{"compound": "delafossite copper indium oxide", "method": "Slack's formula on r2SCAN's elastic constants", "lattice thermal conductivity at 300 K by Slack's formula [W/(m K)]": 3.6}
{"compound": "SmCrSe3", "space_group": "Pnma", "method": "DFT-r2SCAN", "formation energy [eV/atom]": -1.5}
{"compound": "Ca2PoI2", "space_group": "R-3m", "method": "HSE06+D3", "formation energy [eV/atom]": -1.7}
{"compound": "double perovskite Ba2CdTeO6", "method": "a calculation of effective masses (r2SCAN on HSE06's structure, without spin-orbit coupling)", "mean hole mass [mₑ]": 2.52, "density-of-states mass of the electrons [mₑ]": 0.26, "electron mass in the lightest direction [mₑ]": 0.27, "electron mass in the heaviest direction [mₑ]": 0.27, "electrons' distance to the next band at their edge [eV]": 3.52, "density-of-states mass of the holes [mₑ]": 7.75}
{"compound": "RuCu2Be3 intermetallic", "space_group": "P-3m1", "method": "isotropic Eliashberg theory in PBEsol", "superconducting temperature by isotropic Eliashberg theory [K]": 1.8}
{"compound": "PaNi5", "space_group": "F-43m", "method": "DFT-r2SCAN", "volume [Å³/atom]": 13}
{"compound": "bismuth(III) sulfide (Bi2S3)", "space_group": "R-3m", "method": "DFT-HSE06", "calculated band gap [eV]": 1.4, "observed": "Bi2S3 (orthorhombic, Pnma): band gap = 1.25 eV"}
{"compound": "lithium silver chloride (Li4AgCl5)", "space_group": "C2/m", "method": "r2SCAN+rVV10", "mean electron effective mass [m_e]": 0.60}